Simulation summary

Cs4Au2(CN)Cl (R3m)
functional: r²SCAN+rVV10
atomization energy per atom: 3.51 eV per atom

CrTiO3F (Cc)
functional: PBE
atomization energy per atom: 5.98 eV per atom

KMgAlH6 (I4/mmm)
functional: r2SCAN
atomization energy per atom: 2.44 eV per atom

α-Al4SiC4
functional: r2SCAN
atomization energy per atom: 5.69 eV per atom

CoNiBe6 (P4/mmm)
functional: r2SCAN
atomization energy per atom: 4.27 eV per atom
density of states at the Fermi level: 0.177 per eV per atom

TaSCl (P31m)
functional: r²SCAN+rVV10
atomization energy per atom: 5.54 eV per atom

ZrTa7WS (P4/nmm), nonmagnetic calculation
functional: PBE
atomization energy per atom: 7.75 eV per atom
density of states at the Fermi level: 1.00 per eV per atom

YIn2N3 (Cmc2_1)
functional: r2SCAN
atomization energy per atom: 4.51 eV per atom